Computed values

Within optB88-vdW//rev-vdW-DF2, Pt6Si5 in P21/m, no. 11 is found to have a harmonic formation enthalpy at 298 K of -0.601 eV/atom.
Within hybrid DFT (HSE06), a defect pair of nitrogen at the oxygen position and nitrogen at the oxygen position (N_{O}–N_{O}) in wurtzite zinc oxide in P63mc, no. 186 (charge +1, spin 1/2, about C1 symmetry, nucleus: O with 4 Zn at 1.92 to 1.98 Å, 3.82 Å from the atom with the most spin) (remark: this charge is never the stable one) is found to have a ¹⁷O Fermi contact term of -15.3 MHz, an anisotropic ¹⁷O hyperfine coupling constant b (A∥ = a + 2b) of -2.67 MHz, an integrated spin magnetization in the atom's Voronoi volume of 0.016 electrons, a net s-electron spin within the atom's projector augmented-wave sphere of 0.002 electrons and a p-projected spin magnetization within the atom's PAW sphere of 0.012 electrons.
Gold at the hafnium position (Au_{Hf}) in monoclinic hafnium oxide in P21/c, no. 14 (net spin 0 μB at charge +1 and 1 μB at charge 0, in a metastable form at charge 0) was studied in DD-r2SCAN (remark: one charge is never the lowest (negative U); such values missed their lab check), where its Franck–Condon energy E_FC in final charge state +1, from the ground-state geometry of initial charge state 0 equals 1.29 eV, its Huang–Rhys factor S for relaxation in charge state +1 from the geometry of charge state 0 equals 25, its effective harmonic phonon energy of the q = +1 potential energy curve in the +1/0 configuration coordinate diagram equals 46 meV, its Franck–Condon energy E_FC in final charge state 0, from the ground-state geometry of initial charge state +1 equals 1.37 eV, its Huang–Rhys factor S for relaxation in charge state 0 from the geometry of charge state +1 equals 31 and its effective harmonic phonon energy of the q = 0 potential energy curve in the +1/0 configuration coordinate diagram equals 39 meV.
Within r2SCAN on r2SCAN+rVV10 geometries, an O atom (bonded to C, and to Zn of the surface) of intact adsorbed HCOOH on clean amorphous InGaZnO4 (coverage 0.86 per nm²) (remark: one small patch, and a learned potential made the glass; at best metastable, as a reacted form is lower; less sure, as electrons probably drifted into a level that the hole pulls down) is found to have a final-state Bader charge of O, including the core-hole charge of -0.70 e and an increase in the adsorbate's Bader electron population with the core hole (an overestimate of the charge transfer) of 0.21.
Cleavage along the (310) plane of iridium in Fm-3m, no. 225 (cut between atomic planes 0.61 Å apart) was studied in RPBE on rescaled r2SCAN geometries (remark: not checked against measurements), where its relaxed work of separation W_sep in the 1×1 surface cell (both surfaces combined) equals 5.60 J m⁻², its unrelaxed work of separation (both surfaces combined) equals 5.97 J m⁻² and its σ_max of the rigid traction–separation curve (estimated at the r²SCAN peak position) equals 38.1 GPa.
hafnium-doped wurtzite GaN (6.25% of the cation sites) with 2.08% compensating cation vacancies (stress-free, one quasi-random Ga44Hf3N48 cell) was studied in DFT-LDA (remark: the same calculation in r2SCAN+rVV10 missed its lab check), where its in-plane optical dielectric constant (perpendicular to c) equals 5.82 and its ε_∞ parallel to c equals 6.00.
Ag on Al's site in wurtzite AlN in P63mc (charge -2, no free-carrier scattering, 1e20 defects/cm³, averaged over directions) was studied in PBEsol (partly with r2SCAN force constants) + T-matrix and Boltzmann transport (remark: the same calculation in r2SCAN missed its lab check on dopants that give free carriers; the defect's scattering is probably a little low; from a small supercell, whose images affect the defect strongly), where its k_L (T = 200 K) equals 137 W/(m·K), its k_L (T = 400 K) equals 88.9 W/(m·K) and its k_L (T = 600 K) equals 66.6 W/(m·K).
Within ωB97M-V//ωB97X-D3(BJ), the gas-phase dissociative electron attachment e⁻ + FeCpEt(CO) → FeCpEt⁻ + CO (remark: not checked against measurements; far from the other functionals; a ground state's spin is unsure) is found to have a thermodynamic threshold (T = 0 K) of -0.08 eV.
MoSi2-type Ti2Zn in I4/mmm, no. 139 (r2SCAN structure) was studied in DFT (PBEsol), where its average carrier speed at the Fermi level equals 3.11 ×10⁵ m/s.
Within B2GP-PLYP-D3(BJ)//ωB97X-D3(BJ), electron-impact ion-pair formation from gas-phase GaCl3(CO) giving GaCl2(CO)⁺ and Cl⁻ (remark: not checked against measurements) is found to have a thermodynamic threshold (T = 0 K) of 8.18 eV.
Within HSE06 (partly with r2SCAN force constants) + T-matrix and Boltzmann transport, a magnesium interstitial (Mg_{i}) in zinc blende indium phosphide (charge +2, no free-carrier scattering, 1e20 defects/cm³) (remark: the same calculation in r2SCAN missed its lab check on dopants that give free carriers; the defect's scattering is probably a little low) is found to have a lattice thermal conductivity at 300 K with defect scattering from force-constant changes only (defect mass neglected) of 35.2 W/(m·K).
Within PBE0-D3(BJ)//ωB97X-D3(BJ), the gas-phase dissociation Cu(OEt) → Cu + OEt (remark: not checked against measurements; a structure keeps a stray imaginary mode) is found to have a bond strength (BDE, 0 K) of 2.26 eV.